Computed values

| Formula | Case | Functional | Result |
|---|---|---|---|
| aqueous [Cr(C2H6O7P2)(H2O)4]⁺ | octahedral, quartet, ligand bound by 2 phosphoryl O, protonated at alcohol O and phosphoryl O ×2; ligand, in any protonation state: 1-hydroxyethane-1,1-diphosphonate | ωB97M-V/SMD//B3LYP-D4 with no outer waters | net atomic charge of chromium from intrinsic atomic orbitals 1.56 e; intrinsic atomic orbital charge on the 1-hydroxyethane-1,1-diphosphonate ligand -1.28 e; mean q_IAO per H₂O ligand 0.18 e; IAO partial charge of the most positively charged hydrogen atom 0.449 e; atomic spin population of chromium 2.90 |
| aqueous-phase [CrO₂F₃]− | trigonal bipyramidal, singlet | ωB97M-V/SMD//B3LYP-D4 with no outer waters | net atomic charge of chromium from intrinsic atomic orbitals 1.59 e; average intrinsic atomic orbital (IAO) charge per F ligand -0.59 e; average partial charge on an oxo oxygen atom from intrinsic atomic orbital analysis -0.41 e |
| [CrF₃(OH)₂(H₂O)]2− in water | octahedral, quartet | ωB97M-V/SMD//B3LYP-D4 with no outer waters | net atomic charge of chromium from intrinsic atomic orbitals 1.56 e; average intrinsic atomic orbital (IAO) charge per F ligand -0.76 e; net charge on the water ligand from IAO population analysis 0.11 e; mean q_IAO per OH ligand -0.69 e; IAO partial charge of the most positively charged hydrogen atom 0.425 e; atomic spin population of chromium 2.86 |